Computed values

Calculations on the gas-phase dissociation TiCl(NMe2)2 → Ti(NMe2)2 + Cl with PBE0-D3(BJ)//ωB97X-D3(BJ) (remark: not checked against measurements) yield a bond dissociation energy at 0 K of 5.06 eV.
Calculations on the (323) twin interface in C11b-type WSi₂ with DFT (PBEsol) (remark: not checked against measurements) yield a grain boundary energy of 1.615 J/m².